First-principles data

compound  space group  system  functional  remark  electron band mass [m₀]
AlGa₃O₆  R3  -  DFT (PBEsol)  -  0.25
calcite-type cadmium carbonate  -  -  DFT (PBEsol)  -  0.56
LuIn2GaO6  R3  -  DFT (PBE)  -  0.23
Ga₂AlN₃  Imm2  +1% uniaxial strain parallel to [010]  r2SCAN+rVV10+SOC  -  0.22
AsCl₃ (arsenic trichloride)  P2₁2₁2₁  -  rev-vdW-DF2  -  1.02
Ge₂SSe  P2₁/m  -0.8% uniaxial strain parallel to [100]  GLLB-SC  -  0.27
Sc₃InAl₂N₆  Amm2  -  mBJ  -  0.45
AlN (aluminum nitride)  -  -  AM05  -  0.30
MgCdZn₂S₄  Amm2  (010) plane strained biaxially by +3.6%  DFT (r2SCAN)  -  0.19
Na₂Cu₂TeO₆  C2/m  +1.5% uniaxial strain parallel to [001]  DFT (r2SCAN)  doubtful  5.58
Sc₂InAlN₄  R3̄m  (0001) in-plane biaxial strain of +2.4%, no out-of-plane cell relaxation  DFT (PBE)  -  0.53
AuSi₂N₃  Cmc2₁  -  DFT (PBEsol)  -  1.27
Pb₅S₂SeTe₂  I4mm  -  MS2  -  1.51
CdZnSSe  P3m1  (0001) plane strained biaxially by -0.75%  PBEsol+D3  -  0.10
Pb₂STe  Pm  -  DFT (LDA)  -  0.58
TlReS₄  I4₁/amd  at 3 GPa  revTPSS  -  0.58